DFT results

At the r2SCAN level, a Ra₂Ba₃AuSb₃(0001) slab in #193 shows a surface energy per unit area of 0.44 J/m2.
At the r2SCAN level, a ScMo₂N₃(202̄1) slab in #194 shows a surface energy per unit area of 1.43 J/m2.